DFT results

transition-state theory on r2SCAN+rVV10 predicts that the reaction Ru(EtCp)(dmpd) → C14H19Ru* + H* (by C-H scission; Ru(EtCp)(dmpd) = (2,4-dimethylpentadienyl)(ethylcyclopentadienyl)ruthenium) at a full inhibitor layer of acetic acid (bound by AcOH → C2H3O2* + ½ H2; 7.6 per nm²) on clean Ru(0001) (1.57 nm² cell, gas at 10 Pa) (remark: not checked against measurements; from a constrained structure, not a true saddle; the final products' energy is unknown; the inhibitors move aside, over an unknown barrier; with estimated vibrations) has a log10 of the net turnover frequency in s⁻¹ at 150 °C, neglecting competing reactions of -36.5, a log10 of the net turnover frequency in s⁻¹ at 250 °C, neglecting competing reactions of -29.8 and a log10 of the net turnover frequency in s⁻¹ at 350 °C, neglecting competing reactions of -25.1.

transition-state theory on r2SCAN+rVV10 gives the reaction Mo(CO)6 → Mo(CO)5* + CO at a full inhibitor layer of ethanol (bound by EtOH + OH* → C2H5O* + H2O; 5.4 per nm²), less one molecule per cell, on OH-terminated amorphous Al2O3 (7.2 OH nm⁻²) (1.11 nm² cell, gas at 10 Pa) (remark: not checked against measurements; an unconfirmed saddle; one patch of a glass that a learned potential made; the separated products may be too high; the slab has a lower form; with estimated vibrations) a log10 of the net turnover frequency in s⁻¹ at 150 °C, neglecting competing reactions of -31.4, a log10 of the net turnover frequency in s⁻¹ at 250 °C, neglecting competing reactions of -25.5 and a log10 of the net turnover frequency in s⁻¹ at 350 °C, neglecting competing reactions of -21.4.

transition-state theory on HSE06-D3(BJ)//r2SCAN+rVV10 gives the reaction OH* + FC6H4NH2 → C6H5FN* + H2O on methylated amorphous SiO2 with 2.8 × 10¹⁴ Si-CH3/cm² and 1.4 × 10¹⁴ OH/cm² (SiOCH model) (1.45 nm² cell, gas at 10 Pa) (remark: r2SCAN+rVV10 missed its lab check on sticking probabilities; one patch of a glass that a learned potential made; the slab may have a lower form; with estimated vibrations) a log10 of the net turnover frequency in s⁻¹ at 150 °C, neglecting competing reactions of -11.6, a log10 of the net turnover frequency in s⁻¹ at 250 °C, neglecting competing reactions of -9.7, a log10 of the net turnover frequency in s⁻¹ at 350 °C, neglecting competing reactions of -8.4 and a log10 of the net turnover frequency in s⁻¹ at 450 °C, neglecting competing reactions of -7.4.

transition-state theory on optB88-vdW//r2SCAN+rVV10 gives the reaction [CH3O]* + Ru(tmm)(CO)3 → [CH3O]Ru(tmm)(CO)2* + CO (Ru(tmm)(CO)3 = tricarbonyl(trimethylenemethane)ruthenium) at a full inhibitor layer of trimethoxy(propyl)silane (bound by Si(nPr)(OMe)3 → SiC5H13O2* + CH3O*; 1.7 per nm²) on TiN (100), bare (1.78 nm² cell, gas at 10 Pa) (remark: not checked against measurements; from a constrained structure, not a true saddle; its electronic state is in doubt; the constraint may raise the top; the separated products may be too high; with estimated vibrations) a log10 of the net turnover frequency in s⁻¹ at 150 °C, neglecting competing reactions of -21.6, a log10 of the net turnover frequency in s⁻¹ at 250 °C, neglecting competing reactions of -17.6 and a log10 of the net turnover frequency in s⁻¹ at 350 °C, neglecting competing reactions of -14.8.